First-principles data

At the PBE0-D3(BJ) on r²SCAN+rVV10 geometries level, one NH3 molecule in Si52N56H16 model of Si-rich a-SiN:H with 13% hydrogen content (bottleneck of one cell, d(center–nearest atom) = 1.72 Å in the unperturbed host, guest–host d_min = 1.77 Å for N···Si) (remark: not checked against measurements; the glass is a bond-switching model; bonds of the glass change; for the intact gas, which may also react with the glass; the gas reacts beyond the saddle; a lower path may be missing) shows a barrier to permeation (highest point of the easiest path through the glass, relative to the free gas) of 3.02 eV and a barrier to diffusion (highest point of the easiest path through the glass, relative to the lowest site) of 1.25 eV.